Task: estimate the PBEsol result for Zn substituting for In in Mg2Ag2In (P4/mbm) (1 in 6) (remark: doubtful).
Answer: substitution energy 0.46 eV

Q: What does rev-vdW-DF2 give for Al at the Mg position in ZnLa4Mg (No. 123) (sublattice concentration 1/4)?
A: The substitution energy is -0.46 eV.

Task: estimate the BEEF-vdW result for P at the C position in Si3C (No. 187) (sublattice concentration 1/8).
Answer: substitution energy -1.68 eV

Task: estimate the OFR2 result for Ga at the Si position (4-fold site) in ZnCu4Sr2Si3 (No. 21) (sublattice concentration 1/9) (remark: doubtful: it includes the strain energy of another functional's geometry).
Answer: substitution energy -0.01 eV

Task: estimate the PET-OMat-S (machine-learned potential) result for Ti at the W position in WCo2Si2 (No. 139) (sublattice concentration 1/5).
Answer: substitution energy -2.41 eV

Task: estimate the PBEsol result for Ru at the Al position in chalcopyrite AlCuSe2 (No. 122) (sublattice concentration 1/10).
Answer: substitution energy 3.36 eV

Q: What does PET-OMat-S (machine-learned potential) give for Al at the Zn position in ZnCu3Mg2 (No. 194) (sublattice concentration 1/6)?
A: The substitution energy is -0.26 eV.

Q: What does r2SCAN give for Hf at the Zr position in Mo3Zr3N4 (No. 155) (sublattice concentration 1/12)?
A: The substitution energy is 0.11 eV.

Q: What does HSE06 give for As at the Au position in AuPd3Te8 (No. 12) (sublattice concentration 1/4) (remark: doubtful: the cell isn't fully relaxed)?
A: The substitution energy is 0.40 eV.

Q: What does PET-OMat-S (machine-learned potential) give for Cd at the Pd position in PdZrSi (No. 62) (sublattice concentration 1/8)?
A: The substitution energy is 2.08 eV.

Task: estimate the r2SCAN result for As substituting for Ge (4-fold site) in ZrCuGe2 (P4/nmm) (1 in 16).
Answer: substitution energy -0.72 eV

Q: What does r2SCAN give for Ta at the Sc position in Heusler SnPd2Sc (sublattice concentration 1/8)?
A: The substitution energy is 2.22 eV.

Q: What does r2SCAN give for P at the N position (site 2 of 4) in AlGa5N4As2 (No. 8) (sublattice concentration 1/12)?
A: The substitution energy is -0.32 eV.

Q: What does BEEF-vdW give for Zn at the Pt position in Al3NiPt2 (No. 115) (sublattice concentration 1/8) (remark: doubtful: it includes the strain energy of another functional's geometry)?
A: The substitution energy is 2.14 eV.

Task: estimate the PET-OMat-S (machine-learned potential) result for Ni at the Zn position (12-fold site) in MgZn2-type Zn2Ti (sublattice concentration 1/24).
Answer: substitution energy -0.24 eV

Q: What does LDA give for Pt at the Pd position (site 1 of 3) in Pd5Ca6 (No. 12) (sublattice concentration 1/15) (remark: doubtful: it includes the strain energy of another functional's geometry)?
A: The substitution energy is -0.58 eV.

Q: What does LAK give for Nb at the Hf position in Ru7Hf4Ge6 (No. 229) (sublattice concentration 1/8) (remark: doubtful: it includes the strain energy of another functional's geometry)?
A: The substitution energy is 1.40 eV.

Q: What does HSE06 give for Cu at the Mg position in ZnMg3Ba2 (No. 166) (sublattice concentration 1/12) (remark: doubtful: it includes the strain energy of another functional's geometry)?
A: The substitution energy is 0.50 eV.

Q: What does PBEsol give for Te at the Sb position in half-Heusler RhThSb (sublattice concentration 1/8)?
A: The substitution energy is 0.28 eV.

Task: estimate the PBEsol result for Ga at the Ge position in HfGeS (No. 129) (sublattice concentration 1/8).
Answer: substitution energy -0.21 eV

Q: What does OFR2 give for Zn at the Al position in Al2Ni3Sr (No. 191) (sublattice concentration 1/12) (remark: doubtful: it includes the strain energy of another functional's geometry)?
A: The substitution energy is 0.62 eV.

Q: What does PBEsol give for N at the S position (4-fold site) in V3S4 (No. 176) (sublattice concentration 1/16)?
A: The substitution energy is 1.21 eV.

Q: What does SCAN+rVV10 give for Cl at the S position (next to 3 In and 1 Mg) in In4MnMgS8 (No. 160) (sublattice concentration 1/16) (remark: not the ground state; doubtful: it includes the strain energy of another functional's geometry)?
A: The substitution energy is 0.13 eV.

Q: What does BLYP give for Ge at the P position (site 3 of 6) in Al2In5NP6 (No. 1) (sublattice concentration 1/12) (remark: doubtful: it includes the strain energy of another functional's geometry)?
A: The substitution energy is 1.91 eV.

Task: estimate the PET-MAD-S 1.6 (machine-learned potential) result for Sn at the In position in In2Hg2Sr (No. 139) (sublattice concentration 1/10).
Answer: substitution energy 0.19 eV

Q: What does PBEsol give for Hg at the Na position (site 2 of 2) in SnCaNa2Br6 (No. 146) (sublattice concentration 1/6)?
A: The substitution energy is 3.34 eV.

Q: What does PBEsol give for Sn at the Al position (6-fold site) in Al2CaSiO6 (No. 9) (sublattice concentration 1/8)?
A: The substitution energy is 5.48 eV.

Q: What does r²SCAN+SOC give for Se at the Po position in CuRa2PoO6 (No. 225) (sublattice concentration 1/4) (remark: doubtful: it includes the strain energy of another functional's geometry)?
A: The substitution energy is 0.07 eV.

Task: estimate the HSE06 result for Pb substituting for Ti in Ti2AlN (P63/mmc) (1 in 16).
Answer: substitution energy 5.35 eV

Task: estimate the PBEsol result for Sb at the Te position in MgTe2 (No. 58) (sublattice concentration 1/32).
Answer: substitution energy 1.08 eV

Task: estimate the r2SCAN result for Ge at the In position in InSc2YN4 (No. 47) (sublattice concentration 1/4).
Answer: substitution energy 1.43 eV

Q: What does r2SCAN give for Li at the Co position (next to 3 B) in tau-Co23B6 (sublattice concentration 1/23)?
A: The substitution energy is 0.66 eV.